Simulation summary

Crystal & Space group & System & Method & Remark & Result \\
\hline
tetragonal AgInSe$_2$ & - & -4.5% uniaxial strain parallel to [110] & PBEsol & - & wavenumber of the lowest-lying optical phonon at the Brillouin zone centre (negative if imaginary) 24.12 1/cm \\
KTlSi & P-6m2 & - & PBEsol & - & bulk elastic modulus 26 GPa \\
monoclinic CuH$_2$K & C2/m & - & r²SCAN & - & low-frequency dielectric constant 8.8 \\
hexagonal Hf$_2$NS & P6$_3$/mmc & - & r²SCAN & - & DOS near E$_F$ (about ±0.2 eV) 0.387 states/eV per atom \\
TaCo2Al & Fm-3m & -0.75% uniaxial strain along [110] & WC & - & computed band-gap energy 0.00 eV \\
Cu3Au-type Ni$_3$Sn & - & - & r²SCAN & doubtful: two programs disagree under PBEsol & orientationally averaged unscreened plasma frequency 1.705 eV \\
cubic GaPtV$_6$ & Pm$\bar{3}$ & - & PET-OMat-S (machine-learned potential) & - & bulk elastic modulus 183 GPa \\
tetragonal As$_4$Mg$_2$SiSn & I$\bar{4}$ & - & PBEsol+D3(BJ) & - & hole effective mass m$_h$* harmonically averaged over directions 0.260 mₑ \\
monoclinic S$_2$SeTeZn$_4$ & Cm & +3.6% uniaxial strain parallel to [100] & PBEsol & - & computed E$_g$^dir 0.534 eV \\
orthorhombic AuC$_2$N$_3$ & Cmcm & (001)-plane biaxial strain: +2.4% & rVV10 & - & volume per atom 14.8 Å³ per atom \\
Ga3AlSb3As & Pm & - & PBEsol & - & Hill-averaged shear modulus G$_H$ 30.84 GPa; Young's modulus E in the Hill approximation 77.92 GPa; highest Gamma-point phonon wavenumber of the calculated cell 328.4 1/cm; mixing energy relative to Ga$_3$AlAs$_4$ and Ga$_3$AlSb$_4$ in the Pm structure 29.24 meV per atom; ν$_H$ 0.263; theoretical Vickers hardness (H$_v$, empirical model) 4.657 GPa \\
monoclinic Au$_2$MgSSe$_3$Sn & Cm & - & r²SCAN+SOC & - & volume per atom 25.9 Å³ per atom \\
Cu$_{3}$MgB & Amm2 & - & SCAN & - & DOS near E$_F$ (about ±0.2 eV) 0.343 states/eV per atom \\
trigonal C$_3$Si$_2$Zr & P3m1 & - & PBEsol & - & conduction-band effective mass 0.58 mₑ \\
rhombohedral KNbO3 & R3m & - & PBEsol & - & computed band-gap energy 2.18 eV \\
rhombohedral I$_6$Na$_2$PbSr & R3 & - & LDA & - & hole effective mass m$_h$* harmonically averaged over directions 1.679 mₑ \\
triclinic AuCdCuGeS$_3$Te & P1 & pressurized to 2 GPa & PBEsol & - & wavenumber of the lowest-lying optical phonon at the Brillouin zone centre (negative if imaginary) 31.28 1/cm \\
trigonal Rh$_2$Sc$_3$ & P$\bar{3}$m1 & - & PBEsol+DMFT & - & largest long-lived d-shell local moment in the paramagnetic state 0.020 μ_B; highest instantaneous on-site magnetic moment of the d electrons 1.158 μ_B; quasiparticle mass enhancement 1.007 \\
CdZn4S3Te2 & R3m & at 4 GPa & GW (G0W0@r²SCAN) & - & computed band-gap energy 1.56 eV \\
trigonal PtSSe$_5$Sn$_2$ & P3m1 & pressurized to 2 GPa & rVV10 & without LO-TO splitting & ω$_{max}$(Γ) 281 1/cm \\
LaIrCuZn & R3m & on the lattice of SrIrCuZn & PBEsol+SOC & - & DOS near E$_F$ (about ±0.2 eV) 0.539 states/eV per atom \\
orthorhombic CHfN$_3$Nb$_3$ & Amm2 & - & PBEsol & - & bulk elastic modulus 303 GPa \\
cubic BO$_4$Sb & F$\bar{4}$3m & - & WC & - & conduction-band effective mass 0.50 mₑ \\
cubic GeMo & Pm$\bar{3}$m & - & PBEsol & - & computed band-gap energy 0.00 eV \\